r2SCAN-L run on P2S4Zr5 in #166 finished: D(E) averaged from about 0.4 eV below to about 0.4 eV above E_F = 0.373 states/eV per atom
DFT-PBEsol run on L12 LaSn3, neutral Sn_{i} defect, 32-atom supercell finished: D(E) averaged from about 0.4 eV below to about 0.4 eV above E_F = 0.538 states/eV per atom
DFT-PBEsol run on Ga2MgPtSr in #5 finished: D(E) averaged from about 0.4 eV below to about 0.4 eV above E_F = 0.500 states/eV per atom
SOGGA11 run on TiRhPdCu in Pmmm finished: D(E) averaged from about 0.4 eV below to about 0.4 eV above E_F = 0.408 states/eV per atom
DFT-r2SCAN run on Ag4Ga3InLa2 in #115, Si_{In} defect, sublattice concentration 1/4 finished: D(E) averaged from about 0.4 eV below to about 0.4 eV above E_F = 0.540 states/eV per atom
DFT-r2SCAN run on N5Zr4 in #12 finished: D(E) averaged from about 0.4 eV below to about 0.4 eV above E_F = 0.202 states/eV per atom
HISS run on MgNSc3 in #1, neutral Va_{Sc} defect (site 2 of 6), 30-atom supercell finished: D(E) averaged from about 0.4 eV below to about 0.4 eV above E_F = 0.599 states/eV per atom
DFT-PBEsol run on beta-AuTi3 in #223 finished: D(E) averaged from about 0.4 eV below to about 0.4 eV above E_F = 1.067 states/eV per atom
DFT-r2SCAN run on Ta4MoVC6 in C2/m finished: D(E) averaged from about 0.4 eV below to about 0.4 eV above E_F = 0.416 states/eV per atom
HISS run on B2Co9Ge4 in #121, neutral O_{i} defect, 30-atom supercell finished: D(E) averaged from about 0.4 eV below to about 0.4 eV above E_F = 0.134 states/eV per atom, degree of spin polarisation around E_F = 40.94 %, net spin magnetisation per cell = 20.01 μB, largest local spin magnetic moment μ_spin = 1.754 μB
r2SCAN+rVV10 run on Sn5Te6 in #12 finished: D(E) averaged from about 0.4 eV below to about 0.4 eV above E_F = 0.428 states/eV per atom
DFT-r2SCAN run on As2GeSc4Se in #10, Ti_{Sc} defect (next to 3 As, 1 Ge and 2 Se), with 12.5% titanium finished: D(E) averaged from about 0.4 eV below to about 0.4 eV above E_F = 0.288 states/eV per atom
DFT (LDA) run on CGe3Si in #12, B_{C} defect, sublattice concentration 1/6 finished: D(E) averaged from about 0.4 eV below to about 0.4 eV above E_F = 0.125 states/eV per atom
HSEsol run on Sc2Y3 in #166, neutral Va_{Y} defect (next to 3 Sc and 9 Y), 35-atom supercell finished: D(E) averaged from about 0.4 eV below to about 0.4 eV above E_F = 1.335 states/eV per atom
DFT-r2SCAN run on In2SnZr5 in #140, Ge_{In} defect, sublattice concentration 1/8 finished: D(E) averaged from about 0.4 eV below to about 0.4 eV above E_F = 1.005 states/eV per atom
r2SCAN+SOC run on SiTa2 in #140, vanadium on the Si site, sublattice concentration 1/8 finished: D(E) averaged from about 0.4 eV below to about 0.4 eV above E_F = 0.618 states/eV per atom
DFT-PBEsol run on HfAgZn in I4mm, neutral Hf vacancy, 27-atom cell finished: D(E) averaged from about 0.4 eV below to about 0.4 eV above E_F = 0.696 states/eV per atom
HISS run on Ti5Si4 in P41212, Sb substituting for Si (site 2 of 2), 1 in 16 finished: D(E) averaged from about 0.4 eV below to about 0.4 eV above E_F = 0.395 states/eV per atom
DFT (LDA) run on purple plague (Al2Au) in #225 finished: D(E) averaged from about 0.4 eV below to about 0.4 eV above E_F = 0.292 states/eV per atom
DFT-r2SCAN run on Mo5Ta3 in #65, neutral Mo_{Ta} defect (site 2 of 2), 32-atom supercell finished: D(E) averaged from about 0.4 eV below to about 0.4 eV above E_F = 0.522 states/eV per atom
optB86b-vdW run on HfSe2Te2Zr in #156 finished: D(E) averaged from about 0.4 eV below to about 0.4 eV above E_F = 0.257 states/eV per atom
DFT-r2SCAN run on L12 Ir3Ti, Au_{Ir} defect, sublattice concentration 1/24 finished: D(E) averaged from about 0.4 eV below to about 0.4 eV above E_F = 0.658 states/eV per atom
DFT-PBEsol run on Al3HfZr12 in #123, neutral Va_{Zr} defect (site 2 of 5), 32-atom supercell finished: D(E) averaged from about 0.4 eV below to about 0.4 eV above E_F = 1.074 states/eV per atom
r2SCAN+rVV10 run on Ta4GeS7 in R3m, far pair finished: D(E) averaged from about 0.4 eV below to about 0.4 eV above E_F = 0.479 states/eV per atom, energy change ΔE on forming the pair from isolated defects = -0.731 eV
rSCAN run on Hf2YZn6 in #191, neutral Zn_{Hf} defect, 27-atom supercell (remark: doubtful: the average over energy may be far from the value at the Fermi level itself, and can even change the other way) finished: D(E) averaged from about 0.4 eV below to about 0.4 eV above E_F = 0.535 states/eV per atom
DFT (LDA) run on Ga3NiSr in #107 finished: D(E) averaged from about 0.4 eV below to about 0.4 eV above E_F = 0.497 states/eV per atom
AM05 run on Ge3La2SnZn4 in #115, neutral Sn_{Ge} defect (4-fold site), 30-atom supercell finished: D(E) averaged from about 0.4 eV below to about 0.4 eV above E_F = 0.410 states/eV per atom
r2SCAN+SOC run on Sc5Te2 in #63, neutral Va_{Sc} defect (site 2 of 5), 28-atom supercell finished: D(E) averaged from about 0.4 eV below to about 0.4 eV above E_F = 0.900 states/eV per atom
LAK run on Si2Ti2V in #127 finished: D(E) averaged from about 0.4 eV below to about 0.4 eV above E_F = 0.533 states/eV per atom
BEEF-vdW run on HfNbCN in P3m1, neutral Hf vacancy (next to 6 N), 32-atom cell finished: D(E) averaged from about 0.4 eV below to about 0.4 eV above E_F = 0.324 states/eV per atom
DFT-PBEsol run on Ta3W in #166, neutral Ta_{W} defect, 32-atom supercell finished: D(E) averaged from about 0.4 eV below to about 0.4 eV above E_F = 1.060 states/eV per atom
DFT-PBEsol run on Zr3Zn4Se in I4/mcm, N substituting for Se, 1 in 4 finished: D(E) averaged from about 0.4 eV below to about 0.4 eV above E_F = 0.475 states/eV per atom